{"compound": "hexagonal Ag3ScF6", "space_group": "P6_322", "method": "r²SCAN", "electron mass m* in the basal (ab) plane [m_e]": 0.59, "conduction-band effective mass along c [m_e]": 0.63}
{"compound": "monoclinic C7H13CoN6", "space_group": "P2_1/m", "method": "r2SCAN+rVV10", "me* at 9° from a [m_e]": 4.0, "conduction-band effective mass at 9° from the normal to the (001) plane [m_e]": 9.8, "electron effective mass along b [m_e]": 19}
{"compound": "tetragonal Li2HgZrF8", "space_group": "I-4", "method": "r²SCAN", "electron mass m* in the basal (ab) plane [m_e]": 1.1, "conduction-band effective mass along c [m_e]": 1.2}
{"compound": "monoclinic Co2(SeO3)Cl2", "space_group": "P2_1/m", "method": "r2SCAN+U+rVV10", "electron effective mass along b [m_e]": 7.8, "conduction-band effective mass at 18° from the normal to the (001) plane [m_e]": 49}
{"compound": "3R-ZrCl2", "space_group": "R3m", "method": "r2SCAN+rVV10", "electron mass m* in the basal (ab) plane [m_e]": 0.83, "conduction-band effective mass along c [m_e]": 0.93}
{"compound": "C12H10CdN6O3", "space_group": "P-1", "method": "r2SCAN+rVV10", "electron effective mass at 19° from [1−10] [m_e]": 3.8, "electron effective mass at 4° from [110] [m_e]": 6.4}
{"compound": "monoclinic Sr3OS2", "space_group": "C2/c", "method": "r²SCAN", "electron effective mass at 12° from [10−1] [m_e]": 0.42, "electron effective mass along b [m_e]": 0.71, "electron effective mass at 16° from [101] [m_e]": 1.0}
{"compound": "tetragonal SrZnCl4", "space_group": "I4_1/a", "method": "r2SCAN+rVV10", "electron mass m* in the basal (ab) plane [m_e]": 0.41, "conduction-band effective mass along c [m_e]": 0.52}
{"compound": "monoclinic Tl2Ag(CO3)2", "space_group": "C2/m", "method": "r²SCAN", "electron effective mass along b [m_e]": 0.19, "conduction-band effective mass at 15° from the normal to the (001) plane [m_e]": 14}
{"compound": "tetragonal Rb2Cu(O2)Cl4", "space_group": "I4/mmm", "method": "r2SCAN+rVV10", "electron mass m* in the basal (ab) plane [m_e]": 1.9}
{"compound": "Pb2Zn3(PO4)2(TeO3)2", "space_group": "P21/c", "method": "r²SCAN", "electron effective mass at 10° from [101] [m_e]": 0.49, "electron effective mass along b [m_e]": 0.51, "me* (29° from a*) [m_e]": 0.56}
{"compound": "Na4BiIn3O8", "space_group": "R-3m", "method": "r²SCAN", "electron mass m* in the basal (ab) plane [m_e]": 0.51, "conduction-band effective mass along c [m_e]": 0.63}